Task: estimate the r²SCAN result for LaTeCl (P4/nmm).
Answer: ion-clamped dielectric constant (r²SCAN) 7.50

Task: estimate the r²SCAN result for scheelite-type PbWO4 (I41/a).
Answer: ion-clamped dielectric constant (r²SCAN) 4.57
Measurements on it find an electronic permittivity of 4.3 (single crystal, in the basal plane, 293 K, infrared reflectivity oscillator fit).

Task: estimate the r²SCAN result for KPt2S3 (R-3m).
Answer: ion-clamped dielectric constant (r²SCAN) 7.69

Task: estimate the r²SCAN result for orthorhombic SrRbCl3 (Pnma).
Answer: ion-clamped dielectric constant (r²SCAN) 2.42

Task: estimate the r²SCAN result for tetragonal In2MgS4 (I-4).
Answer: ion-clamped dielectric constant (r²SCAN) 4.85

Q: What does r²SCAN give for HgAu2S2 (C2/m)?
A: The ion-clamped dielectric constant (r²SCAN) is 7.27.

Q: What does r²SCAN give for rhombohedral BiRb2CsF6 (R3)?
A: The ion-clamped dielectric constant (r²SCAN) is 2.18.

Q: What does r²SCAN give for rhombohedral USrO4 (R-3m)?
A: The ion-clamped dielectric constant (r²SCAN) is 5.63.

Q: What does r²SCAN give for orthorhombic Li4GeO4 (Cmcm)?
A: The ion-clamped dielectric constant (r²SCAN) is 2.80.

Q: What does r²SCAN give for rhombohedral ZnRbP3O9 (R3)?
A: The ion-clamped dielectric constant (r²SCAN) is 2.31.

Q: What does r²SCAN give for SrLuO2F (P-3m1)?
A: The ion-clamped dielectric constant (r²SCAN) is 3.36.

Q: What does r²SCAN give for CsBiS2 (P63/mmc)?
A: The ion-clamped dielectric constant (r²SCAN) is 7.01.

Q: What does r²SCAN give for tetragonal MgK2Cl2F2 (I4/mmm)?
A: The ion-clamped dielectric constant (r²SCAN) is 2.34.

Task: estimate the r²SCAN result for tetragonal CrLa3N5 (I4/mcm).
Answer: ion-clamped dielectric constant (r²SCAN) 9.46

Q: What does r²SCAN give for tetragonal CuSrSF (P4/nmm)?
A: The ion-clamped dielectric constant (r²SCAN) is 4.91.

Q: What does r²SCAN give for cubic MgS (F-43m)?
A: The ion-clamped dielectric constant (r²SCAN) is 3.76.
Experimentally, MgS (rock salt, Fm-3m) has an electronic permittivity of 5.1.